First-principles data

| formula | symmetry | functional | result |
|---|---|---|---|
| Cs₂HfBr₄Cl₂ | C2/m | r2SCAN + SOC | electronic band gap at the r2SCAN+SOC level 3.67 eV |
| Li4P2O8·4H2O | P21/c | r2SCAN meta-GGA | mean Bader charge on lithium atoms 0.90 e; mean Bader charge on hydrogen atoms 0.62 e; mean Bader charge on phosphorus atoms 3.85 e; mean Bader charge on oxygen atoms -1.36 e |